Computed values

compound & symmetry & case & functional & remark & result \\
\hline
fluoborite (Mg$_{3}$BO$_{3}$F$_{3}$) & - & - & r2SCAN+rVV10 & - & formation energy -3.38 eV per atom \\
Sr2NbO4 & I4/mmm & wavelength: 633, thickness: 10 & DFT-PBEsol & - & reflectance difference between polarizations at 633 nm 6 points \\
(5 1 1) CaO$_{2}$ surface & No. 205 & - & DFT (r2SCAN) & may be polar & surface energy σ 0.94 J m-2 \\
Mo$_{5}$Ta$_{6}$Hf & No. 123 & - & DFT-PBEsol & - & magnetic moment per atom 0.00 μB/atom \\
CuLaO$_{3}$ & No. 62 & temperature: 300 & Boltzmann equation in PET-MAD, on a structure that the potential relaxed and DFT didn't & - & κ$_{C}$/(κ$_{P}$ + κ$_{C}$) at 300 K (phonon BTE, ML potential) 4.45 %; τ$_{4ph}$⁻¹/τ$_{tot}$⁻¹ for heat-carrying phonons at T = 300 K (machine-learned potential, Boltzmann equation) 4.0 %; Λ$_{50}$ at 300 K (phonon BTE, MLIP) 36.2 nm; κ$_{ph}$(300 K) along a from Boltzmann transport with a machine-learned force field 4.28 W m⁻¹ K⁻¹; MLIP-based phonon thermal conductivity in the b direction at 300 K from Boltzmann transport theory 10.90 W m⁻¹ K⁻¹; lattice thermal conductivity κ$_{L}$ in the c direction at 300 K from the phonon BTE with a machine learning interatomic potential 5.58 W m⁻¹ K⁻¹ \\
YBa$_{2}$Sb$_{3}$Te$_{8}$ & No. 11 & - & r2SCAN, of the electrons alone, at long wavelengths & - & refraction index 3.747; refractive index anisotropy (Δn) 0.403 \\
Zr$_{6}$AlN$_{8}$ & No. 225 & - & DFT (r2SCAN) & - & ρ 6.24 g/cm3; E$_{compound}$ − E$_{competing}$ phases 62 meV per atom; cohesion energy 6.85 eV per atom; DOS(E$_{F}$) 0.13 per eV per atom \\
InZnLiAsP & No. 25 & - & DD-r2SCANH with spin-orbit coupling & - & computed band gap 1.20 eV \\
Al$_{3}$CuNi & No. 164 & - & DFT (r2SCAN) & - & bulk elastic modulus 132 GPa \\
Ba$_{5}$Si$_{8}$O$_{21}$ & No. 15 & - & PBE0 & - & magnetic moment per atom 0.00 μB/atom \\
Mg$_{6}$PN$_{3}$ & No. 206 & - & DFT (r2SCAN) & - & atomic volume 14.4 A^3/atom \\
In$_{4}$Ir$_{3}$Ru & No. 229 & - & r2SCAN+rVV10 & - & shear modulus of elasticity 84 GPa; elastic modulus 222 GPa \\
Ac2InGe2 & P4/mbm & - & DFT-PBEsol & - & formation energy -0.70 eV per atom \\
MoGe$_{2}$ & No. 180 & temperature: 300 & Boltzmann equation in PET-MAD, on a structure that the potential relaxed and DFT didn't & - & MLIP-BTE average phonon linewidth normalized by frequency at 300 K 0.97 %; κ$_{C}$/(κ$_{P}$ + κ$_{C}$) at 300 K (phonon BTE, ML potential) 5.19 %; τ$_{4ph}$⁻¹/τ$_{tot}$⁻¹ for heat-carrying phonons at T = 300 K (machine-learned potential, Boltzmann equation) 7.7 %; Λ$_{50}$ at 300 K (phonon BTE, MLIP) 19.3 nm \\
SnCd$_{3}$ & No. 221 & - & r2SCAN+rVV10 & - & transport spin polarisation P$_{t}$ (negative for minority spin) 0.00 %; rms group velocity of electrons at the Fermi energy 13.88 10⁵ m/s; minimum plasma frequency over all directions 9.49 eV; ρλ product 8.0 10⁻¹⁶ Ω m²; resistivity–mean free path product along the most favorable axis 8.0 10⁻¹⁶ Ω m²; ρ × λ (worst-case axis) 8.0 10⁻¹⁶ Ω m² \\
Lu$_{3}$As$_{2}$Se & No. 71 & - & r2SCAN+rVV10 & - & shear modulus of elasticity 64 GPa; elastic modulus 156 GPa \\
Cu$_{2}$BaO$_{4}$ & No. 65 & - & r2SCAN+U & - & magnetic moment per atom 0.00 μB/atom \\
MnNaTe$_{2}$ & No. 166 & - & DFT (r2SCAN) & - & magnetic moment per atom 1.00 μB/atom \\
Ta$_{2}$Ti & No. 164 & - & r2SCAN+D4 & - & magnetic moment per atom 0.00 μB/atom \\
Ca$_{2}$GeN$_{2}$ & No. 135 & - & DFT (r2SCAN) & - & atomic volume 15.6 A^3/atom \\
Cu$_{2}$RbI$_{2}$Br & No. 44 & - & DD-r2SCANH with spin-orbit coupling & - & bandgap difference (lowest direct − fundamental, DD-r2SCANH) 0.00 eV \\
Sn$_{2}$Cs$_{4}$Br$_{3}$Cl$_{9}$ & No. 38 & - & DFT (r2SCAN) & - & magnetic moment per atom 0.00 μB/atom \\
Ca2TeIBr & R3m & gap: HSE06, wavelength: 193, period: 100, width: 30, height: 150 & r2SCAN+rVV10 with the gap of HSE06, with independent particles & - & n$_{film}$(193 nm) 2.53; film k at 193 nm 1.38 \\
ZnBaOSe & No. 63 & - & hybrid DFT (HSE06) & - & atomic volume 21.0 A^3/atom \\
ZrMgTe$_{2}$ & No. 194 & - & r2SCAN+rVV10 & - & formation energy -0.89 eV per atom \\
SnGeTe$_{2}$ & No. 9 & - & DFT (r2SCAN) & - & computed band gap 0.58 eV \\
Zn$_{2}$BeNi$_{3}$ & No. 164 & - & DFT (r2SCAN) & - & shear modulus of elasticity 49 GPa; elastic modulus 135 GPa \\
Hf$_{2}$KCs$_{3}$O$_{6}$ & No. 193 & - & DFT (r2SCAN) & - & formation energy -2.57 eV per atom \\
Ga$_{2}$Mg$_{2}$TeSeBr$_{4}$ & No. 160 & - & r2SCAN+rVV10 & - & atomic volume 27.0 A^3/atom \\
Si$_{2}$Te$_{3}$ & No. 5 & - & hybrid DFT (HSE06) & - & atomic volume 35.5 A^3/atom \\
MgHg2S3 & Imm2 & - & AMSET without the carriers' screening of phonons (r2SCAN's bands fitted to HSE06's, with spin-orbit coupling) & - & POP share of the total electron scattering rate at 900 K (pure crystal) 96 %; ratio of the maximum n-type power factor along the best axis to the worst-axis power factor at the same carrier concentration (AMSET, 900 K) 1.1; maximum n-type power factor along the best axis at 900 K (AMSET) 3.5 μW/(cm K²); n-type electrical conductivity from AMSET at a carrier density of 10¹⁹ cm⁻³ and T = 900 K 55 S/cm; AMSET carrier mobility at an n-type doping level of 10¹⁹ cm⁻³ and T = 900 K 34 cm2/V·s \\
Cs2SnI2Cl4 & I4/mmm & - & HSEsol & - & atomic volume 35.3 A^3/atom \\